Computed values

Task: estimate the r2SCAN result for the (103) surface of Co2ZnSi [P4/mmm].
Answer: surface formation energy 2.0 J/m²

Task: estimate the r2SCAN result for PrGeSi (001) [Imma, orthorhombic].
Answer: surface formation energy 0.7 J/m²

Task: estimate the r2SCAN+rVV10 result for the (0001) surface of Ba3ZnTa2O9 [P-3m1] (remark: may be polar).
Answer: surface formation energy 1.9 J/m²

Task: estimate the r2SCAN+rVV10 result for In₄Se (121) [I4/m, tetragonal] (remark: perhaps lowered by a distortion).
Answer: surface formation energy 0.3 J/m²

Q: What does r2SCAN give for A15 Zr₃Hg (110)?
A: The surface formation energy is 2.0 J/m².

Q: What does r2SCAN give for monoclinic Gd₂MoO₆ (42-1)?
A: The surface formation energy is 0.8 J/m².

Task: estimate the r2SCAN result for the (310) surface of IrHgIn3 [Pm-3m].
Answer: surface formation energy 0.8 J/m²

Q: What does r2SCAN+rVV10 give for Y₄As₃ (01-18) [R-3m, rhombohedral]?
A: The surface formation energy is 0.9 J/m².

Q: What does r2SCAN give for marcasite-type RuTe₂ (101) [Pnnm, orthorhombic]?
A: The surface formation energy is 0.7 J/m².

Task: estimate the r2SCAN+rVV10 result for Li₂BeI₄ (211) [Pnma, orthorhombic] (remark: perhaps lowered by a distortion).
Answer: surface formation energy 0.2 J/m²

Q: What does r2SCAN give for Ba₃ZnAl₄ (110) [Pmmn, orthorhombic]?
A: The surface formation energy is 0.5 J/m².

Q: What does r2SCAN give for the (132) surface of SmCuIn2 [Cmcm]?
A: The surface formation energy is 0.9 J/m².

Task: estimate the r2SCAN result for TcCo₂In₄ (102) [P4/mmm, tetragonal].
Answer: surface formation energy 1.2 J/m²

Q: What does r2SCAN give for Heusler LiNi₂Ge (110) (no spin)?
A: The surface formation energy is 1.2 J/m².

Task: estimate the r2SCAN result for the (10-10) surface of V2PtC [P63/mmc].
Answer: surface formation energy 2.3 J/m²

Task: estimate the r2SCAN+rVV10 result for NbMo₃ (111) [Fm-3m, cubic].
Answer: surface formation energy 3.6 J/m²